Computed values

| compound | space group | case | measured | method | remark | result |
|---|---|---|---|---|---|---|
| Ga2NP | R3m | (11-20) face, 7.0 Å slab | - | DFT-PBEsol | - | average nearest-neighbour interatomic distance 2.010 Å; film thickness measured between the outermost atomic centers 6.345 Å; separation of the closest pair of atoms 1.876 Å |
| CdI2-type MgBr2 | P-3m1 | sheet, 4 layers | bulk MgBr2 (P-3m1): band gap = 8.2 eV | HSE06@PBE | - | calculated band-gap energy 5.7 eV |
| InSb | Cmcm | Cd substituting for In (next to 6 Sb), 1 in 12 | - | DFT-PBE | - | electronic DOS in a window of about ±0.4 eV centered on the Fermi energy 0.405 states/eV per atom |
| rock-salt rubidium bromide | Fm-3m | - | band gap = 7.7 eV (single crystal) | LDA (VWN) | - | calculated band-gap energy 4.0 eV |
| ordered GaAs0.5Sb0.5 | R3m | Te_Sb center (site 2 of 2), substitution level 1/8 | - | r2SCAN+SOC | doubtful | electronic DOS in a window of about ±0.4 eV centered on the Fermi energy 0.107 states/eV per atom |
| ordered GaP0.25Sb0.75 | Amm2 | - | - | PET-OMAD-S (machine-learned potential) | - | Debye temperature from elastic wave velocities 259.3 K |
| silver chloride (AgCl) | - | (001)-oriented film, approximately 11 Å thick | - | DFT (LDA) | - | ionization potential 5.9 eV |
| Li-Ag-Sn compound Li2AgSn | F-43m | (110) face, 9.3 Å slab | - | DFT-PBEsol | doubtful: it includes the strain energy of another functional's geometry | specific surface energy 0.8 J/m2 |
| cobalt hafnium zirconium silicide Co4HfZrSi4 | C2/m | (010) face, 5.5 Å slab | - | DFT-PBEsol | - | specific surface energy 2.9 J/m2 |
| sodium barium gallium phosphide NaBaGa3P4 | P-43m | - | - | LDA (VWN) | doubtful | electronic DOS in a window of about ±0.4 eV centered on the Fermi energy 0.200 states/eV per atom |
| Nb-W-Mo compound NbW2Mo2 | C2/m | - | - | MACE-MPA-0 (machine-learned potential) | without LO-TO splitting | top zone-centre optical mode 245 cm^-1 |
| TaNbO5 | Cm | - | - | DFT-PBEsol | - | calculated lowest direct bandgap 2.851 eV |
| titanium platinum silicide TiPtSi | Pnma | (010) face, 5.7 Å slab | - | HSEsol | - | calculated band-gap energy 0.0 eV |
| Hf4C3N | Pm-3m | O_C center, substitution level 1/12 | - | DFT-PBE | doubtful | substitutional energy -3.5 eV |
| gallium aluminum oxide GaAlO3 | R3c | - | - | PBE+D3 | doubtful: it includes the strain energy of another functional's geometry | formation energy -2.5 eV per atom |
| ordered PdSi0.75Ge0.25 | Pm | - | - | PET-MAD-S 1.6 (machine-learned potential) | - | cell volume per atom 15 Å³ per atom |
| Cd2GeSiO6 | P2_1/c | - | - | DFT-r2SCAN | - | average distance d_avg from Cd to the 4 nearest atoms 2.286 Å |
| tin dioxide (SnO2) | P3_221 | (0001) face, 8.5 Å slab | - | CHGNet 0.3.0+D3(BJ) (machine-learned potential) | - | specific surface energy 1.0 J/m2 |
| Mn3Ir | P63/mmc | (0001) surface, 7.9 Å film | - | DFT-PBE | doubtful | work function Φ 4.8 eV |
| ZnMnPCl | R3m | - | - | PBE+D3(BJ) | not the ground state; doubtful: the k-mesh, or the interpolation on it, may be too coarse | net magnetization 1.2 μ_B/atom |
| 3R-calcium disilicide | - | (10-11) face, 9.7 Å slab | - | DFT-r2SCAN | - | work function Φ 4.0 eV |
| BiSbTe3 | R3m | atomically thin sheet, 1L | - | DFT (LDA) | doubtful: it includes the strain energy of another functional's geometry | formation energy -0.1 eV per atom |
| ZrTi3O8 | Cm | neutral H interstitial, 36-atom cell, from the pure elements | - | DFT-PBEsol | - | defect formation enthalpy ΔH_f 0.3 eV |
| L10 MnGa | P4/mmm | - | - | DFT-PBE | - | electronic DOS in a window of about ±0.2 eV centered on the Fermi energy 0.458 states/eV per atom; mean carrier speed at the Fermi energy 5.267 10⁵ m/s; near-E_F spin polarization -25.67 %; maximum site-projected spin moment 2.450 μB |